Computed values

## ligand detachment step on Al3Ti(110) with Al termination (Ti(CH3C(CH2)CH3)Cl3* → TiCl3* + CH3C(CH2)CH3*)
optB88-vdW//rev-vdW-DF2 results
remark: this method puts whole depositions too far uphill
reaction energy at infinite separation of the adsorbed species: 0.18 eV

## amorphous HfO2 with 6.7 OH per nm², reaction O-H* + Hf(OtBu)4 → O-Hf(OtBu)3* + tBuOH (Hf(OtBu)4 = tetrakis(tert-butoxo)hafnium) at a full inhibitor layer of acetic acid (bound by AcOH + OH* → C2H3O2* + H2O; 6.7 per nm²), less one molecule per cell,, 1.19 nm² cell
r²SCAN+rVV10 results
remark: not checked against measurements; a surface atom is drawn up, over an unknown barrier; one patch of a glass that a learned potential made
reaction energy from the separated reactants to the adsorbed products: -0.43 eV
reaction energy to the fully separated products, referenced to the separated reactants: -0.14 eV

## clean (11-20)-oriented GaN surface, reaction Si (adatom) + Ga (top layer) → Si (top layer) + Ga (adatom) (an adatom's exchange into the top layer), A = 1.14 nm² per surface cell
HSE06-D3(BJ)//r²SCAN+rVV10 results
remark: not checked against measurements
energy of reaction: -2.20 eV

## COH(ads) → CO(ads) + H(ads) on the Ru(10-15) surface
r²SCAN+rVV10//rev-vdW-DF2 results
remark: not checked against measurements
reaction energy at infinite separation of the adsorbed species: -1.10 eV

## Cl-terminated Si(100)-(2×1), one Cl per dimer atom, etch step (*Si)2(*SiCl)Si• + F2(g) → (*Si)2(*SiCl)SiF + F(g) (the dangling bond taking F from F2), surface area of 1.18 nm² per cell
rev-vdW-DF2//r²SCAN+rVV10 results
remark: not checked against measurements; other bonds change too
energy of the separated products relative to the separated reactants: -3.60 eV

## otherwise clean Si0.75Ge0.25(001)-2×1, strained to the lattice of Si (−1.0%), reaction Cl* + H* → HCl(g) (recombinative desorption) at the two atoms of one dimer (Ge-Cl and Ge-H), 2.36 nm² cell
r²SCAN+rVV10 results
remark: not checked against measurements; one random arrangement of the alloy
net reaction energy to the desorbed, separated products: 1.94 eV
reaction energy, final state = products on the surface before desorption: 1.61 eV
energy required to desorb the gaseous product: 0.33 eV

## surface reaction HCOOH_ads → HCO_ads + OH_ads over Mo(111)
optB88-vdW//rev-vdW-DF2 results
remark: not checked against measurements
reaction energy at infinite separation of the adsorbed species: -0.74 eV

## bare C54-phase TiSi2(001), reaction RuCpEt(CO)2 → Ru(C5H5)Et(CO)* + CO* (RuCpEt(CO)2 = dicarbonyl(cyclopentadienyl)(ethyl)ruthenium), A = 1.57 nm² per cell
optB88-vdW//r²SCAN+rVV10 results
remark: not checked against measurements; other bonds change too; the slab has a lower form
reaction energy from the separated reactants to the adsorbed products: -2.47 eV

## amorphous SiO2 with 4.1 F per nm², reaction RuO4 → RuO4 (which only trades O with the surface, and is left with no bond to it), 1.45 nm² cell
optB88-vdW//r²SCAN+rVV10 results
remark: not checked against measurements; a product has no bond to the surface, and might desorb; one patch of a glass that a learned potential made; other bonds change too; the slab has a lower form
reaction energy from the separated reactants to the adsorbed products: -0.37 eV

## the reaction CH2CH2OH* → CH2CHOH* + H* on Cu(111)
optB88-vdW//rev-vdW-DF2 results
remark: not checked against measurements
reaction energy at infinite separation of the adsorbed species: 0.13 eV

## amorphous Si3N4 with 4.3 NH2 and 4.3 NH per 100 Å² of surface, reaction [C5H7O2]* + RuO4 → [C5H7O2]O2RuO2* at a full inhibitor layer of acetylacetone (enol) (bound by Hacac + NH2* → C5H7O2* + NH3; 3.4 per nm²), less one molecule per cell,, A = 1.16 nm² per cell
HSE06-D3(BJ)//r²SCAN+rVV10 results
remark: not checked against measurements; its edge-sharing tetrahedra may be unusually reactive; one patch of a glass that a learned potential made; the slab has a lower form
reaction energy from the separated reactants to the adsorbed products: -2.46 eV

## bond scission in CH2C(C)NH2* to give CH2CC* and NH2* on a β-Mo2N(001) slab terminated by Mo and N atoms
r²SCAN+rVV10//rev-vdW-DF2 results
remark: not checked against measurements; the program warned about an electronic state
reaction energy at infinite separation of the adsorbed species: -0.42 eV

## *MoF4 → *MoF3 + *F on t-MoSi2(112) (tetragonal phase, Si-terminated)
rev-vdW-DF2 results
remark: this method puts whole depositions too far uphill
reaction energy at infinite separation of the adsorbed species: -1.14 eV

## CH2CCH2(ads) → CH2C(ads) + CH2(ads) on IrSi(011) with Si termination, axes b < a < c
r²SCAN+rVV10//rev-vdW-DF2 results
remark: not checked against measurements
reaction energy at infinite separation of the adsorbed species: 0.49 eV

## the reaction SiClF2* → SiF2* + Cl* on Si-terminated NiSi2(111)
optB88-vdW//rev-vdW-DF2 results
remark: not checked against measurements
reaction energy at infinite separation of the adsorbed species: 0.20 eV

## the reaction Rh(EtCp)(cod)* + O* → Rh(cyclo[CH2CH2CHCHCH2CHCHCH])(EtCp)* + OH* on Rh(111), cod: 1,5-cyclooctadiene
optB88-vdW//rev-vdW-DF2 results
remark: this method puts whole depositions too far uphill
reaction energy at infinite separation of the adsorbed species: -1.33 eV

## reaction AlH(N(CH3)2)* → Al(N(CH3)2)* + H* on Al-terminated RuAl(100)
optB88-vdW//rev-vdW-DF2 results
remark: this method puts whole depositions too far uphill
reaction energy at infinite separation of the adsorbed species: 0.59 eV

## detachment of C2H5 from surface-bound Al(C2H5), with both C2H5 and Al staying adsorbed, on Al/Ir-terminated IrAl(110)
r²SCAN+rVV10//rev-vdW-DF2 results
remark: this method puts whole depositions too far uphill
reaction energy at infinite separation of the adsorbed species: 0.79 eV

## the reaction Al(CH3CH(CH2)CH3)2* → Al(CH3CH(CH2)CH3)* + CH3CH(CH2)CH3* on Al/Co-terminated CoAl(110)
rev-vdW-DF2 results
remark: this method puts whole depositions too far uphill
reaction energy at infinite separation of the adsorbed species: -0.32 eV

## surface decomposition of SiBrCH3* to SiCH3* + Br* on the Si termination of Mo3Si(110)
RPBE//rev-vdW-DF2 results
remark: not checked against measurements
reaction energy at infinite separation of the adsorbed species: -0.12 eV

## AlN(0001) with θ(NH2) = 0.75 and θ(NH3) = 0.25 per top-layer Al atom, reaction N-H* + MoO2(acac)2 → N-MoO2(acac)* + Hacac (MoO2(acac)2 = bis(acetylacetonato)dioxomolybdenum), A = 1.00 nm² per cell
HSE06-D3(BJ)//r²SCAN+rVV10 results
remark: not checked against measurements; the polar slab has an unscreened field
ΔE, separated reactants → separated products, annealed surface: -0.38 eV

## decomposition of chemisorbed or physisorbed N2H4 to surface-bound NH2NH and H on Hf/N-terminated HfN(100)
r²SCAN+rVV10//rev-vdW-DF2 results
remark: not checked against measurements; the program warned about an electronic state
reaction energy at infinite separation of the adsorbed species: -1.02 eV

## the reaction CH3CH2OH* → CH2CH2OH* + H* on Ir(111)
RPBE//rev-vdW-DF2 results
remark: not checked against measurements
reaction energy at infinite separation of the adsorbed species: 0.07 eV

## bare (110) face of tungsten, reaction [C5H7O2]* + MoOF4 → F* + [C5H7O2]MoOF3* at a full inhibitor layer of acetylacetone (enol) (bound by Hacac → C5H7O2* + ½ H2; 2.7 per nm²), A = 1.48 nm² per cell
optB88-vdW//r²SCAN+rVV10 results
remark: not checked against measurements
reaction energy from the separated reactants to the adsorbed products: -0.16 eV